Simulation summary

Crystal, Space group, Method, C13 [GPa], C33 [GPa], C44 [GPa], "Drude ħω_p (rms average over x, y and z) [eV]", "ħω_p,ab [eV]", Drude plasma energy ħω_p along the c axis [eV]
Mo2IrNi, I4/mmm, PBEsol, 234.4, 451.1, 172.5, 5.458, 6.143, 3.726